First-principles data

Sc2TaNbGe2 in P-4m2, (001) surface, 7.4 Å film by MACE-MPA-0 (machine-learned potential) → γ_surf 1.1 J/m^2
Sc2Ag3 in I4/mmm, (110) surface, 9.8 Å film by r2SCAN → γ_surf 1.2 J/m^2
Cd3Zn2Te5 in I-4m2, (100) surface, 4.5 Å film by HISS (remark: doubtful: it includes the strain energy of another functional's geometry) → γ_surf 0.2 J/m^2
Co₃Mo₂Si₄ (100) surface in Imm2, no. 44, t_film = 7.7 Å by optPBE-vdW (remark: doubtful: it includes the strain energy of another functional's geometry) → γ_surf 2.1 J/m^2